First-principles data

formula; case; functional; remark; n-type barrier-height shift at the top interface compared with the unmodified one [eV]
ferroelectric o-phase (Pca21) Hf₀.₅Zr₀.₅O₂ (001) layer between two grounded Mo (110) contacts; film 8 cation planes thick, ordered alloying, bcc Mo at the film's in-plane lattice constant, sharp monodomain, cubic fluorite reference for P, Ru monolayer substituting the top electrode's film-side first plane, polarization pointing from the bottom interface toward the top; PBEsol on r²SCAN+rVV10 geometries; "not checked against measurements; an electrode reconstructed"; 1.03
short-circuited Mo(110)/wurtzite Al₀.₆₇Sc₀.₃₃N(0001)/Mo(110) capacitor; 8 cation planes thick, ordered alloy with zigzag chains of the rarer cation, bcc Mo strained to fit the film, abrupt single-domain model, with W in place of the metal of the electrode's first plane at its top interface, polarized away from the top interface; PBEsol on r²SCAN+rVV10 geometries; not checked against measurements; -0.04